Y$_{2}$MgRh$_{2}$ in Immm by DFT (r2SCAN) → EFG V$_{zz}$ (Y) -3.97 ×10²¹ V/m², EFG asymmetry parameter η at the Y site 0.36, EFG V$_{zz}$ (Mg) 2.74 ×10²¹ V/m², EFG asymmetry parameter η at the Mg site 0.49, abs(C$_{Q}$) for Mg 13.2 MHz, position of the highest-frequency peak in the magnesium NQR spectrum 3.79 MHz
Hf$_{2}$Cu$_{2}$Ga$_{3}$ in C2/m by DFT (r2SCAN) → EFG V$_{zz}$ (Hf) -8.99 ×10²¹ V/m², EFG asymmetry parameter η at the Hf site 0.91, abs(C$_{Q}$) for Hf 732 MHz, position of the highest-frequency peak in the hafnium NQR spectrum 143 MHz, EFG V$_{zz}$ (Cu) 2.12 ×10²¹ V/m², EFG asymmetry parameter η at the Cu site 0.14